DFT results

Nb2MoRu (space group P4/mmm)
functional: r2SCAN
CIE L*: 84
redness (a*): 0.00
CIELAB b* (+ yellow, − blue): 6
colour coordinate C* (CIELAB): 6

V2FePt9 (space group P4/mmm)
functional: r2SCAN
maximum integrated spin magnetization within an atomic sphere: 3.61 μ_B